First-principles data

Formula, Symmetry, Functional, Formation energy per atom [eV atom⁻¹]
F₁₈GeLi₆Mn₂, P321, PBE+U, -2.94